1. CrGeSbO6 (P42nm, no. 102): r²SCAN+U net magnetic moment μ 0.00 μB/atom
2. Na17CaMg18RhBi17 (Cm): r²SCAN+rVV10 (remark: the magnetic order is undecided) net magnetic moment μ 0.02 μB/atom
3. ZnGaAlO4 (Imma, no. 74): r²SCAN K_0 204 GPa
4. CuGaGeTe4 (I-4, no. 82): r²SCAN+rVV10 cell volume per atom 29.3 Å3/atom